Calculated properties

Q: What does HSE06 give for a neutral indium-on-arsenic antisite defect (In_As) (next to 2 Al and 2 In) in In3AlAs4 in P-4m2, No. 115 (relative to the pure elements, supercell of 32 atoms) (remark: doubtful: it includes the strain energy of another functional's geometry)?
A: The formation energy is 3.01 eV.